With rev-vdW-DF2, we obtain for an ordered monolayer of the phosphonic acid C2H7O3P (R-PO(OH)2 → RPO3H* + ½ H2, R = ethyl) on unmodified nickel (111) (remark: not checked against measurements; a small difference, which magnifies errors) a ΔE_rxn per additional molecule for a coverage change from 3.21 to 3.85 nm⁻² (exothermic if negative) of -1.3 eV and a ΔE_rxn per additional molecule for a coverage change from 3.85 to 4.81 nm⁻² (exothermic if negative) of -1.9 eV.

With rev-vdW-DF2, we obtain for an ordered monolayer of the phosphonic acid C6H7O3P (R-PO(OH)2 → RPO3H* + ½ H2, R = phenyl) on bare Pt(111) (remark: not checked against measurements; a small difference, which magnifies errors) a ΔE_rxn per additional molecule for a coverage change from 3.75 to 4.28 nm⁻² (exothermic if negative) of -0.9 eV.

With rev-vdW-DF2, we obtain for an ordered monolayer of the amine C10H6F17N (R-NH2 → RNH2*, R = 1H,1H,2H,2H-perfluorodecyl) on unmodified copper (110) (remark: not checked against measurements; a thicker slab binds a little more weakly; a small difference, which magnifies errors) a ΔE_rxn per additional molecule for a coverage change from 2.79 to 3.19 nm⁻² (exothermic if negative) of -1.4 eV and a ΔE_rxn per additional molecule for a coverage change from 3.19 to 3.72 nm⁻² (exothermic if negative) of -1.8 eV.

With rev-vdW-DF2, we obtain for an ordered monolayer of the phosphonic acid C6H2F5O3P (R-PO(OH)2 → RPO3H* + H*, R = pentafluorophenyl, H* on a surface anion) on clean (10-10) facet of AlN (remark: not checked against measurements; a small difference, which magnifies errors; at one density or more, protons moved, so the layer isn't quite the equation's product) a ΔE_rxn per additional molecule for a coverage change from 2.59 to 3.24 nm⁻² (exothermic if negative) of -7.8 eV.